DFT results

- dissociation of adsorbed CH$_3$C(CH$_2$)OH into adsorbed CH$_3$C(CH)OH and H on Rh(211): r2SCAN+rVV10//rev-vdW-DF2 (remark: the same calculation in rev-vdW-DF2 missed its lab check; the slab's lower magnetic state isn't used) activation energy from the adsorbed reactant 0.47 eV, TS energy vs. gas-phase reactant -1.62 eV
- clean ruthenium (0001) surface, reaction Ru(EtCp)(dmpd) → C14H19Ru* + H* (by C-H scission; Ru(EtCp)(dmpd) = (2,4-dimethylpentadienyl)(ethylcyclopentadienyl)ruthenium) at a full inhibitor layer of butanal (bound by butanal → C4H7O* + ½ H2; 3.8 per nm²), less one molecule per cell,, 1.57 nm² supercell, gas pressure 10 Pa: transition-state theory on rev-vdW-DF2//r2SCAN+rVV10 (remark: not checked against measurements; assumes that the H is carried off; with estimated vibrations) log10 of the site-normalised net rate (s⁻¹) at 150 °C, parallel reactions not considered 0.3, log10 of the site-normalised net rate (s⁻¹) at 250 °C, parallel reactions not considered 0.0, log10 of the site-normalised net rate (s⁻¹) at 350 °C, parallel reactions not considered -0.1